DFT results

Crystal, Case, Method, Remark, Result
"SiO₂(101) (α-cristobalite, 4.9 single silanols/nm²)", "band of the antisymmetric Mo-Cl stretch of Cl bonded to Mo (one mode per cell) at the reacting site after the step O-MoCl4* + H2O + H2O → O-MoCl3(OH)* + HCl + H2O (earlier: MoCl5 binds at O-H and loses Cl as HCl), A_cell = 1.6 nm²", r²SCAN+rVV10, the product may have lower forms, mean length of the bonds involved in the stretch 2.312 angstrom; bond-projected interatomic force constant in Cartesian coordinates 9.9 eV/Å²
"NH₂/H-terminated Si(100)-(2×1) (one of each per dimer, all NH₂ on the same side of the dimer row)", "band of the antisymmetric N-H stretch of weakly hydrogen-bonded NH2 bonded to Si (one mode per cell) at the reacting site after the step N-H* + MoO2Cl2 → N-MoO2Cl* + HCl, A_cell = 1.2 nm²", r²SCAN+rVV10, the product may have lower forms, mean length of the bonds involved in the stretch 1.010 angstrom; bond-projected interatomic force constant in Cartesian coordinates 42.4 eV/Å²; H···O hydrogen-bond length 2.32 angstrom